Computed values

Q: What does r²SCAN give for interstitial B at the Σ9 (221)[1-10] symmetric tilt grain boundary in CsCl-type NiAl (GB area per B atom 0.25 nm², pulled perpendicular to the GB at 0 K with Poisson contraction suppressed, GBs spaced 14 Å apart in a 56-site bicrystal of minimum transverse size 4.0 Å, strain referred to the length L0 of the pure bicrystal) (remark: a lower structure of the boundary may exist; not fully relaxed)?
A: The distance from the center of the largest void to the nearest nucleus at 30% strain is 3.1 Å and the maximum lateral displacement between neighbouring atoms at 30% strain is 2.2 Å.